Calculated properties

crystal, symmetry, theory, remark, net magnetization [Bohr magnetons per atom]
BiCuBr4, I41/a, r2SCAN, -, 0.0
Cs12Cd6Te11, Cm, r²SCAN+rVV10, -, 0.0
Sn3SrF12, P-1, r2SCAN, -, 0.0
AlReSi, Cmcm, r2SCAN, -, 0.0
Cu4Ni2Co, I4/mmm, r2SCAN, the magnetic order is undecided, 0.0
BiNaS2, C2/c, r2SCAN, -, 0.0
Pt7CaBa16O24, Amm2, HSE06, -, 0.0
Fe2Co4SiAs, P4/mmm, r2SCAN, -, 1.6